- LiCrSe2, (11-20) film, about 7 Å thick ({110} on the underlying cubic axes), with Na for the outermost Li: WC magnetic moment per atom 0.8 μ_B/atom
- Fe-Ga-Al compound Fe6Ga2Al (space group C2/m, no. 12): r2SCAN meta-GGA magnetic moment per atom 1.7 μ_B/atom
- (001) α-gadolinium sesquisulfide surface, 7.5 Å thick layer: DFT (PBEsol) magnetic moment per atom 2.8 μ_B/atom
- V-W-Ru compound V5W4Ru, (101)-oriented film, ~9 Å slab cut parallel to {510} of the cubic parent structure, with Cr occupying the outermost V sites: DFT (PBEsol) magnetic moment per atom 0.2 μ_B/atom
- VNbO4 (space group Cmm2), (010) surface, 10.0 Å film: optB88-vdW magnetic moment per atom 0.3 μ_B/atom
- MoBiO4 (space group Pnc2), (010) surface, 5.4 Å film: r2SCAN meta-GGA magnetic moment per atom 0.2 μ_B/atom
- Mn-Ga compound Mn2Ga5 (space group P4/mbm, no. 127), (100) facet, 13.0 Å thick layer: r2SCAN meta-GGA magnetic moment per atom 0.8 μ_B/atom
- Cr-Co compound Cr3Co (space group Cmcm, no. 63), (001) facet, 8.0 Å thick layer: DFT (PBEsol) (remark: doubtful) magnetic moment per atom 0.5 μ_B/atom
- Mn2Co3NiAu2N (space group Fmm2): DFT (PBEsol) magnetic moment per atom 1.1 μ_B/atom
- cobalt chromium telluride (CoCr2Te4) (space group C2/m, no. 12), (001) facet, 11.6 Å thick layer: HSE06 hybrid DFT magnetic moment per atom 1.0 μ_B/atom
- ytterbium iron germanide (YbFe4Ge2) (space group P42/mnm, no. 136), (100) facet, 7.1 Å thick layer: rMS-RPBEl (remark: 4f moments left out) magnetic moment per atom 0.9 μ_B/atom
- Ta-Co-Ga compound TaCo2Ga (space group Fm-3m, no. 225), (110) facet, 6.2 Å thick layer: WC magnetic moment per atom 0.0 μ_B/atom
- Fe4CoNi2 (space group Fmm2): r2SCAN meta-GGA magnetic moment per atom 2.0 μ_B/atom
- Cs4CrTe4 (space group I-42m): HSE06 hybrid DFT magnetic moment per atom 0.2 μ_B/atom
- Ti2V2Mn (space group I4/mmm), (110) surface, 6.4 Å film: r2SCAN meta-GGA (remark: doubtful) magnetic moment per atom 0.4 μ_B/atom
- V-Sn compound VSn2 (space group I4/mcm, no. 140), (101) facet, 6.2 Å thick layer: r2SCAN meta-GGA magnetic moment per atom 0.3 μ_B/atom
- vanadium titanium oxide (V2Ti2O7) (space group P-1, no. 2), (010) facet, 15.0 Å thick layer: SCAN+rVV10 magnetic moment per atom 0.4 μ_B/atom
- Hf3Mn2Fe (space group P4/mmm), (101) surface, 11.8 Å film: r2SCAN meta-GGA magnetic moment per atom 0.4 μ_B/atom
- Ta-Fe-Pt compound TaFePt2 (space group I4/mmm, no. 139): rev-vdW-DF2 magnetic moment per atom 0.5 μ_B/atom
- Mo-Ru-Ni compound Mo2Ru3Ni (space group P-6m2, no. 187), (11-20) facet, 4.1 Å thick layer: DFT (PBEsol) magnetic moment per atom 0.0 μ_B/atom
- BaVN3 (space group Cmcm), (100) surface, 6.4 Å film: DFT (PBEsol) magnetic moment per atom 0.1 μ_B/atom
- Ni4Cu5 (space group I4/mmm): r²SCAN+rVV10 magnetic moment per atom 0.2 μ_B/atom
- ScTa2VRu4 (space group P4/mmm): HSE06 hybrid DFT magnetic moment per atom 0.2 μ_B/atom
- Cr-Mo-Pt-Ni compound CrMoPt2Ni12 (space group Cmmm, no. 65): r2SCAN meta-GGA magnetic moment per atom 0.6 μ_B/atom
- barium silver vanadium sulfide (BaAg2VS4) (space group I222, no. 23): DFT (PBEsol) magnetic moment per atom 0.1 μ_B/atom
- EuOF (space group R-3m), (0001) surface, 6.4 Å film: DFT (PBEsol) magnetic moment per atom 2.0 μ_B/atom
- Ag2Co2TeO6 (space group C2/m): r2SCAN meta-GGA magnetic moment per atom 0.5 μ_B/atom
- magnesium vanadium sulfide (MgV4S8) (space group F-43m, no. 216): DFT-LDA magnetic moment per atom 0.4 μ_B/atom
- calcium cobalt nickel germanide (CaCoNiGe2) (space group I-4m2, no. 119), (100) facet, 4.0 Å thick layer: DFT (PBEsol) magnetic moment per atom 0.0 μ_B/atom
- thallium manganese tin chloride (Tl2MnSnCl6) (space group R-3, no. 148), (11-20) facet, 11.1 Å thick layer: HSE06 hybrid DFT (remark: not the ground state) magnetic moment per atom 0.5 μ_B/atom
- cesium manganese chloride (Cs2MnCl6) (space group Fm-3m, no. 225): r2SCAN meta-GGA magnetic moment per atom 0.3 μ_B/atom
- gadolinium platinum silicide (GdPt2Si2) (space group P4/nmm, no. 129), (100) facet, 6.3 Å thick layer: DFT (PBEsol) magnetic moment per atom 1.4 μ_B/atom